Simulation summary

Task: estimate the PET-OMat-S (machine-learned potential) result for triclinic AcAg₂BSe₃S (P1, triclinic).
Answer: volume 22.6 Å³ per atom

Q: What does DFT (PBEsol) give for CsRbBi2F8 (C2)?
A: The volume is 18.9 Å³ per atom.

Q: What does DFT (r2SCAN) give for rhombohedral Hg₃ZnS₄ (R3m, rhombohedral)?
A: The volume is 24.3 Å³ per atom.

Q: What does PET-MAD-S 1.6 (machine-learned potential) give for B3 BeTe?
A: The volume is 22.7 Å³ per atom.